Formula; Space group; Case; Method; Remark; Result
LiBr·H2O; Cmcm; free holes; HSE06+SOC; -; "Seebeck coefficient at 900 K (doping 1e+18 per cm³) 845 μV/K; Seebeck coefficient at 900 K (doping 1e+19 per cm³) 646 μV/K; Seebeck coefficient at 900 K (doping 1e+20 per cm³) 448 μV/K; Seebeck coefficient at 900 K (doping 1e+21 per cm³) 253 μV/K"
Ag2BaS2; P-3m1; negative charge carriers (e⁻); r2SCAN+SOC; -; "Seebeck coefficient at 900 K (doping 1e+18 per cm³) -446 μV/K; Seebeck coefficient at 900 K (doping 1e+19 per cm³) -254 μV/K; Seebeck coefficient at 900 K (doping 1e+20 per cm³) -100 μV/K"
Yb4Mg4Fe3H22; P-43m; electrons; HSE06+SOC; -; "Seebeck coefficient at 900 K (doping 1e+18 per cm³) -718 μV/K; Seebeck coefficient at 900 K (doping 1e+19 per cm³) -546 μV/K; Seebeck coefficient at 900 K (doping 1e+20 per cm³) -351 μV/K; Seebeck coefficient at 900 K (doping 1e+21 per cm³) -170 μV/K"
TaBi3O7; P-1; free holes; HSE06+SOC; -; "Seebeck coefficient at 900 K (doping 1e+18 per cm³) 735 μV/K; Seebeck coefficient at 900 K (doping 1e+19 per cm³) 537 μV/K; Seebeck coefficient at 900 K (doping 1e+20 per cm³) 339 μV/K; Seebeck coefficient at 900 K (doping 1e+21 per cm³) 145 μV/K"
ordered Mg0.25Cd0.75O; P-43m; free holes; HSE06+SOC; -; "Seebeck coefficient at 900 K (doping 1e+18 per cm³) 885 μV/K; Seebeck coefficient at 900 K (doping 1e+19 per cm³) 686 μV/K; Seebeck coefficient at 900 K (doping 1e+20 per cm³) 488 μV/K; Seebeck coefficient at 900 K (doping 1e+21 per cm³) 289 μV/K"
stannite copper zinc silicon sulfide; I-42m; negative charge carriers (e⁻); r2SCAN+SOC; -; "Seebeck coefficient at 900 K (doping 1e+18 per cm³) -496 μV/K; Seebeck coefficient at 900 K (doping 1e+19 per cm³) -306 μV/K; Seebeck coefficient at 900 K (doping 1e+20 per cm³) -169 μV/K"
SnCa3Te4; P4/mmm; negative charge carriers (e⁻); r2SCAN+SOC; The undoped crystal's own electrons and holes change the coefficient by 10 μV/K or more up to 10¹⁸ per cm³ at 900 K, and the second set's often at heavier doping and lower temperature too. Those values hang on the gap, and on giving electrons and holes the same relaxation time. r2SCAN usually makes a gap too narrow. HSE06 gives these bands a gap of 0.86 eV; "Seebeck coefficient at 900 K (doping 1e+18 per cm³) -275 μV/K; Seebeck coefficient at 900 K (doping 1e+19 per cm³) -378 μV/K; Seebeck coefficient at 900 K (doping 1e+20 per cm³) -210 μV/K; Seebeck coefficient at 900 K (doping 1e+21 per cm³) -71 μV/K"
Ag2CdSiTe3S; Cm; electrons; r2SCAN+SOC; The undoped crystal's own electrons and holes change the coefficient by 10 μV/K or more up to 10¹⁸ per cm³ at 900 K, and the second set's often at heavier doping and lower temperature too. Those values hang on the gap, and on giving electrons and holes the same relaxation time. r2SCAN usually makes a gap too narrow. HSE06 gives these bands a gap of 1.13 eV; "Seebeck coefficient at 900 K (doping 1e+18 per cm³) -376 μV/K; Seebeck coefficient at 900 K (doping 1e+19 per cm³) -260 μV/K; Seebeck coefficient at 900 K (doping 1e+20 per cm³) -141 μV/K"
C8H4O4Sn; C2; free holes; HSE06+SOC; The holes are so heavy that they may hop rather than move in bands, which the calculation assumes; "Seebeck coefficient at 900 K (doping 1e+18 per cm³) 764 μV/K; Seebeck coefficient at 900 K (doping 1e+19 per cm³) 566 μV/K; Seebeck coefficient at 900 K (doping 1e+20 per cm³) 366 μV/K; Seebeck coefficient at 900 K (doping 1e+21 per cm³) 157 μV/K"
Au3Rb3Sb2; R-3m; negative charge carriers (e⁻); r2SCAN+SOC; -; "Seebeck coefficient at 900 K (doping 1e+18 per cm³) -576 μV/K; Seebeck coefficient at 900 K (doping 1e+19 per cm³) -385 μV/K; Seebeck coefficient at 900 K (doping 1e+20 per cm³) -219 μV/K; Seebeck coefficient at 900 K (doping 1e+21 per cm³) -100 μV/K"
Ca4Hf4O11; Pm; holes; r2SCAN+SOC; The undoped crystal's own electrons and holes change the coefficient by 10 μV/K or more up to 10¹⁸ per cm³ at 900 K, and the second set's often at heavier doping and lower temperature too. Those values hang on the gap, and on giving electrons and holes the same relaxation time. r2SCAN usually makes a gap too narrow. HSE06 gives these bands a gap of 1.52 eV; "Seebeck coefficient at 900 K (doping 1e+18 per cm³) 492 μV/K; Seebeck coefficient at 900 K (doping 1e+19 per cm³) 415 μV/K; Seebeck coefficient at 900 K (doping 1e+20 per cm³) 230 μV/K; Seebeck coefficient at 900 K (doping 1e+21 per cm³) 94 μV/K"
Ba2CaSnS4; P2/m; holes; HSE06+SOC; -; "Seebeck coefficient at 900 K (doping 1e+18 per cm³) 728 μV/K; Seebeck coefficient at 900 K (doping 1e+19 per cm³) 530 μV/K; Seebeck coefficient at 900 K (doping 1e+20 per cm³) 335 μV/K; Seebeck coefficient at 900 K (doping 1e+21 per cm³) 152 μV/K"
MgTa2S4; Imm2; holes; r2SCAN+SOC; The undoped crystal's own electrons and holes change the coefficient by 10 μV/K or more up to 10¹⁸ per cm³ at 300 K, up to 10¹⁹ at 600 K and up to 10²⁰ at 900 K, and the second set's often at heavier doping and lower temperature too. Those values, of which some even have their sign reversed, hang on the gap, and on giving electrons and holes the same relaxation time. r2SCAN usually makes a gap too narrow. HSE06 gives these bands a gap of 0.48 eV; "Seebeck coefficient at 900 K (doping 1e+18 per cm³) -49 μV/K; Seebeck coefficient at 900 K (doping 1e+19 per cm³) 8 μV/K; Seebeck coefficient at 900 K (doping 1e+20 per cm³) 183 μV/K; Seebeck coefficient at 900 K (doping 1e+21 per cm³) 89 μV/K"
KSbP2S6; P2_1; free holes; r2SCAN+SOC; -; "Seebeck coefficient at 900 K (doping 1e+18 per cm³) 770 μV/K; Seebeck coefficient at 900 K (doping 1e+19 per cm³) 572 μV/K; Seebeck coefficient at 900 K (doping 1e+20 per cm³) 375 μV/K; Seebeck coefficient at 900 K (doping 1e+21 per cm³) 187 μV/K"
MoSr2O5; P1; free holes; HSE06+SOC; The holes are so heavy that they may hop rather than move in bands, which the calculation assumes; "Seebeck coefficient at 900 K (doping 1e+18 per cm³) 855 μV/K; Seebeck coefficient at 900 K (doping 1e+19 per cm³) 657 μV/K; Seebeck coefficient at 900 K (doping 1e+20 per cm³) 458 μV/K; Seebeck coefficient at 900 K (doping 1e+21 per cm³) 260 μV/K"
CuLa3GeS7; P6_3; negative charge carriers (e⁻); r2SCAN+SOC; -; "Seebeck coefficient at 900 K (doping 1e+18 per cm³) -708 μV/K; Seebeck coefficient at 900 K (doping 1e+19 per cm³) -510 μV/K; Seebeck coefficient at 900 K (doping 1e+20 per cm³) -313 μV/K; Seebeck coefficient at 900 K (doping 1e+21 per cm³) -120 μV/K"